Within PBEsol, a (110) film of CdO (about 8 Å thick) (remark: doubtful) is found to have a N(E) within ~0.2 eV of E_F of 0.162 states/eV per atom. Within r2SCAN+rVV10, an atomically thin sheet of ZrSnS4 (P2/m) (number of layers: 5) is found to have an electron affinity (EA) of 6.44 eV. Substitutional Tl on the Pb site (site 1 of 4) in Pb2ZnO3 (P4mm) (dopant: Tl, 12.5%) was studied in HSE03 (remark: doubtful), where its computed width of the largest electronic gap close to E_F equals 2.136 eV, its net magnetic moment of the simulation cell (spin only) equals 0.004 μB and its largest on-site spin moment equals 0.059 μB. Within PBE, the (010) face of ordered Ta0.5Nb0.5Al3 (C2/m) (slab thickness = 7.7 Å) is found to have a N(E) within ~0.2 eV of E_F of 0.579 states/eV per atom. The (100) face of MnP-type ruthenium monophosphide (slab thickness = 11.0 Å) was studied in PBEsol, where its N(E) within ~0.2 eV of E_F equals 0.711 states/eV per atom. Within PBE, the (100) face of CsGaS2-mC16 (slab thickness = 10.7 Å) is found to have a specific surface energy of 0.18 J m-2. Within PBEsol, substitutional Fe on the Ru site in Ru2CoNi (Pmmm) (dopant: Fe, 12.5%) is found to have a lattice parameter a of 2.554 angstrom, a b lattice parameter of 3.601 angstrom, a unit-cell parameter c of 5.102 angstrom, a ⟨d_NN⟩ (dopant site, 12-fold coordination) of 2.541 angstrom and a lattice volume change on a per-atom basis of -1.200 %. P substituting for C (next to 4 Mo and 2 W) in WMoC2 (Pmm2) (25% P) was studied in PBEsol, where its N(E) within ~0.4 eV of E_F equals 0.216 states/eV per atom. Within PBE, a neutral interstitial H atom in titanium mononitride (supercell size: 32 atoms) is found to have a greatest distance moved by any host atom of 0.185 angstrom. Within r2SCAN, a neutral In antisite on the As site (next to 4 In) in ordered In0.5Ga0.25Al0.25As (R3m) (supercell size: 32 atoms) (remark: doubtful) is found to have a net magnetic moment of the simulation cell (spin only) of 0.223 μB and a largest on-site spin moment of 0.037 μB. Substitutional Pb on the Mo site (next to 4 Mo and 8 Ru) in Mo3Ru5 (Pmm2) (+3% biaxial strain in the (001) plane ({10-10} of the parent hexagonal lattice), 1 in 12 substituted) was studied in PBE, where its N(E) within ~0.4 eV of E_F equals 0.968 states/eV per atom. Within PET-OMat-S (machine-learned potential), a neutral S vacancy (site 3 of 5) in Hf2Sn2S7Te (Cm) (24-atom cell, from the pure elements) is found to have a defect formation energy of 1.38 eV.